DFT results

With transition-state theory on optB88-vdW//r²SCAN+rVV10, we obtain for MoCl5 adsorbed on a full inhibitor layer of butylphosphonic acid (bound by BuPO3H2 + OH* → PC4H10O3* + H2O; 1.4 per nm²), less one molecule per cell, on amorphous WO3 with 4.1 OH per nm² (a model of tungsten's native oxide) (1.46 nm² cell) (remark: not checked against measurements; one patch of a glass that a learned potential made; with estimated vibrations) an E_a(molecular desorption, 400 °C) in the Arrhenius rate law of 1.01 eV, a common logarithm of k_des in s⁻¹ for the molecularly adsorbed species leaving intact at 250 °C of 8.2, a common logarithm of k_des in s⁻¹ for the molecularly adsorbed species leaving intact at 400 °C of 10.4 and a common logarithm of k_des in s⁻¹ for the molecularly adsorbed species leaving intact at 550 °C of 11.7.

With transition-state theory on HSE06-D3(BJ)//r²SCAN+rVV10, we obtain for tetrakis(dimethylamido)hafnium adsorbed on a full inhibitor layer of benzenethiol (bound by PhSH + OH* → C6H5S* + H2O; 4.2 per nm²), less one molecule per cell, on amorphous HfO2 with 6.7 OH per nm² (1.19 nm² cell) (remark: not checked against measurements; one patch of a glass that a learned potential made; with estimated vibrations) an E_a(molecular desorption, 250 °C) in the Arrhenius rate law of 0.85 eV, a common logarithm of k_des in s⁻¹ for the molecularly adsorbed species leaving intact at 150 °C of 8.9, a common logarithm of k_des in s⁻¹ for the molecularly adsorbed species leaving intact at 250 °C of 10.9 and a common logarithm of k_des in s⁻¹ for the molecularly adsorbed species leaving intact at 350 °C of 12.2.